rev-vdW-DF2 run on the reaction CH3OH* + F* → CH3O* + HF* on Mo(110) precovered with 10.7 F per nm², 1.12 nm² cell (remark: this method missed its lab check on clean surfaces' barriers; the layer rearranges into a lower form than its reference; the layer rearranges into a higher form than its reference, and a lower one may exist; the layer has a lower arrangement that the search missed) finished: activation barrier from the separately adsorbed reactants = 0.31 eV
RPBE//rev-vdW-DF2 run on elementary step CH2CHCH* + O* → CHCHCH* + OH* on Rh(211) finished: activation barrier from the separately adsorbed reactants = 1.43 eV
rev-vdW-DF2 run on the reaction Ir(MeCp)(chd)* + O* → Ir(chd)* + cyclo[C(CH3)(O)CHCHCHCH]* on Ir(211), chd: 1,3-cyclohexadiene (remark: this method missed its lab check; the saddle is only one stage's, and another may be higher; a much lower path may exist; DFT didn't follow the whole path) finished: activation barrier from the separately adsorbed reactants = 3.84 eV
RPBE//rev-vdW-DF2 run on reaction Ru(C2H5)Cp(CO)2* + H* → Ru(C2H5)(CO)2* + CpH* on Ru(10-15) (remark: only an estimate, as no saddle converged) finished: activation barrier from the separately adsorbed reactants = 1.31 eV
r2SCAN+rVV10//rev-vdW-DF2 run on the reaction cod* + O* → cyclo[CH2CH2CHCHCH2CHCHCH]* + OH* on Cu(111), cod: 1,5-cyclooctadiene (remark: the same calculation in rev-vdW-DF2 missed its lab check) finished: activation barrier from the separately adsorbed reactants = 0.57 eV
rev-vdW-DF2 run on the reaction CoCp(CO)2* + H* → Co(CO)2* + CpH* on Co/Si-terminated CoSi2(110) (remark: this method missed its lab check; the saddle is only one stage's, and another may be higher; DFT didn't follow the whole path) finished: activation barrier from the separately adsorbed reactants = 0.77 eV
rev-vdW-DF2 run on elementary step CH3C(O)CHC(CH2)O* + O* → CH2C(O)CHC(CH2)O* + OH* on Co(0001) (remark: this method missed its lab check; the barrier may be too low, as DFT didn't follow the whole path) finished: activation barrier from the separately adsorbed reactants = 1.02 eV
r2SCAN+rVV10//rev-vdW-DF2 run on the reaction SiH4* + Cl* → SiH3* + HCl* on Si-terminated C54-TiSi2(111) precovered with 10.3 Cl per nm², 1.36 nm² cell (remark: the same calculation in rev-vdW-DF2 missed its lab check on clean surfaces' barriers; the surface itself rearranges; the layer rearranges into a lower form than its reference; the layer has a lower arrangement that the search missed; the layer rearranges into a higher form than its reference, and a lower one may exist; may include a further rebuilding of the surface; a lower path may have been missed; only an estimate, as no saddle converged) finished: activation barrier from the separately adsorbed reactants = 2.53 eV
optB88-vdW//rev-vdW-DF2 run on elementary step Al(CH3)3* + ScBr3* → Al(CH3)3Br* + ScBr2* on Al/Sc-terminated Al3Sc(111) (remark: the same calculation in rev-vdW-DF2 missed its lab check; the saddle is only one stage's, and another may be higher; DFT didn't follow the whole path; the top lies below the separated reactants or products) finished: activation barrier from the separately adsorbed reactants = 0.66 eV
RPBE//rev-vdW-DF2 run on the reaction H2* + F* → HF* + H* on Al-terminated γ-TiAl(110) (remark: only an estimate, as no saddle converged) finished: activation barrier from the separately adsorbed reactants = 1.22 eV